crystal & space group & theory & remark & result \\
\hline
cubic intermetallic MgAgSn & F-43m & r2SCAN-L & - & average DOS within approximately ±0.2 eV of the Fermi level 0.365 states/eV per atom; average v$_{F}$ 9.674 10⁵ m/s \\
hexagonal LaPtAs (lanthanum platinum arsenide) & P-6m2 & PBEsol & - & bulk modulus K 113 GPa \\
rhombohedral HfGe$_{2}$Si$_{3}$N$_{8}$ & R-3m & HSE06 & - & calculated max. energy gap near E$_{F}$ 2.404 eV; calculated occupied-unoccupied gap 2.404 eV \\
triclinic CuTaVO$_{6}$ (copper tantalum vanadium oxide) & P1 & PBEsol & not the ground state; doubtful & largest local magnetic moment (spin contribution) 0.571 Bohr magnetons \\